{"formula": "Mg2HgCdSe4", "sg": "I-42m", "xc": "r²SCAN", "volumetric mass density [g/cm³]": 5.08, "signed distance to the hull of all other phases (positive above) [meV atom⁻¹]": 12, "cohesive energy (E_coh) [eV atom⁻¹]": 2.86}
{"formula": "Ba9In4", "sg": "I4/m", "case": "(100) surface", "xc": "r²SCAN", "specific surface energy [J/m^2]": 0.40}
{"formula": "K3Mn2O8", "sg": "R-3m, #166", "case": "(01-15)-oriented surface", "xc": "r²SCAN", "vacuum work function [eV]": 5.15}
{"formula": "SrY", "sg": "P-3m1, #164", "xc": "r²SCAN", "net magnetization [Bohr magnetons per atom]": 0.36}
{"formula": "AcCdIn2", "sg": "Pnma, #62", "xc": "r²SCAN", "K0 [GPa]": 52}
{"formula": "CaAgBi2", "sg": "P4/nmm, #129", "case": "(112)-oriented surface", "xc": "r2SCAN+rVV10", "vacuum work function [eV]": 4.05}
{"formula": "NaLiCdO2", "sg": "P3m1, #156", "xc": "r²SCAN", "volumetric mass density [g/cm³]": 4.69, "signed distance to the hull of all other phases (positive above) [meV atom⁻¹]": 54, "cohesive energy (E_coh) [eV atom⁻¹]": 3.35}
{"formula": "YAuTe2", "sg": "P-421m, #113", "xc": "r²SCAN", "ΔEf [eV atom⁻¹]": -1.03}
{"formula": "Mg5NbRh6", "sg": "Cmmm", "case": "(010) surface", "xc": "r²SCAN", "vacuum work function [eV]": 4.02}
{"formula": "LaRuIn5", "sg": "P4/mmm, #123", "xc": "r²SCAN", "K0 [GPa]": 74}
{"formula": "Cr3Ni7", "sg": "C2/m", "case": "(110) surface", "xc": "r²SCAN", "specific surface energy [J/m^2]": 2.58}
{"formula": "RbKSrNb6Cl18", "sg": "R3, #146", "xc": "HSE06", "calculated direct band gap [eV]": 1.65, "calculated band-gap energy (incl. SOC) [eV]": 1.63, "volumetric mass density [g/cm³]": 3.40, "signed distance to the hull of all other phases (positive above) [meV atom⁻¹]": 0}
{"formula": "Nb6RuPd", "sg": "Pm-3, #200", "case": "(321)-oriented surface", "xc": "r²SCAN", "vacuum work function [eV]": 3.86}
{"formula": "ErMgNi", "sg": "Cmcm, #63", "xc": "r²SCAN", "volumetric mass density [g/cm³]": 6.77, "signed distance to the hull of all other phases (positive above) [meV atom⁻¹]": -8, "N(EF) [per eV per atom]": 0.59}
{"formula": "Sc4In2O9", "sg": "P-3c1", "xc": "HSE06", "net magnetization [Bohr magnetons per atom]": 0.00}
{"formula": "SrPb3S4", "sg": "R-3m, #166", "xc": "r2SCAN+rVV10", "net magnetization [Bohr magnetons per atom]": 0.00}